DFT (PBE) gives tetragonal Na2HgO2 [I4/mmm] ((001) in-plane biaxial strain of +2.4%) (remark: without LO-TO splitting) an ω_max(Γ) of 603 cm⁻¹.
PET-OMat-S (machine-learned potential) predicts that orthorhombic RuWO5 [Amm2] (remark: without LO-TO splitting) has an ω_max(Γ) of 891 cm⁻¹.
PBE+D3 predicts that LiZnN [F-43m] (+0.8% biaxial strain in the (110) plane) (remark: without LO-TO splitting) has an ω_max(Γ) of 534 cm⁻¹.
DFT (PBE) gives O'3-NaNiO2 [C2/m] (remark: without LO-TO splitting) an ω_max(Γ) of 558 cm⁻¹.
MACE-MPA-0 (machine-learned potential) gives IrPt2CuAl2 [P-4m2] (remark: without LO-TO splitting) an ω_max(Γ) of 303 cm⁻¹.
DFT (PBE) predicts that trigonal ordered Hg0.5Zn0.5Te [P3m1] (remark: without LO-TO splitting) has an ω_max(Γ) of 162 cm⁻¹.
SevenNet-l3i5+D3(BJ) (machine-learned potential) predicts that trigonal ordered SnS1.75Se0.25 [P3m1] (remark: without LO-TO splitting) has an ω_max(Γ) of 334 cm⁻¹.
MACE-MPA-0 (machine-learned potential) gives a 2D sheet of MoTeSe (remark: without LO-TO splitting) an ω_max(Γ) of 300 cm⁻¹.
SevenNet-0 (machine-learned potential) predicts that LiBiO3 [R-3c] (on the lattice of LiNbO3) (remark: without LO-TO splitting) has an ω_max(Γ) of 701 cm⁻¹.
DFT-LDA gives rhombohedral ordered In0.5Ga0.5Se [R3m] ((0001) in-plane biaxial strain of -2.4%) (remark: without LO-TO splitting) an ω_max(Γ) of 281 cm⁻¹.
AM05 gives tetragonal ordered GeSe0.5Te0.5 [P4/mmm] (2 GPa) (remark: without LO-TO splitting) an ω_max(Γ) of 114 cm⁻¹.
DFT-LDA gives cubic NbV [Pm-3m] (remark: without LO-TO splitting) an ω_max(Γ) of 247 cm⁻¹.